First-principles data

r2SCAN+SOC predicts that the cesium zinc thallium fluoride CsZnTlF4 (I4mm, no. 107) has an enthalpy of formation of -2.51 eV/atom.

PBEsol gives intermetallic VTa2W3 (P4/mmm, no. 123) an enthalpy of formation of -0.07 eV/atom.

optB88-vdW predicts that RbK2H2F (I4/mmm, no. 139) (-0.75% equibiaxial strain in (001)) has a mean atomic volume of 21.7 Å3/atom.

HSE12 gives the hafnium lead oxide Hf3PbO8 (Immm, no. 71) (-2% equibiaxial strain in (001)) a calculated VBM–CBM gap of 3.82 eV.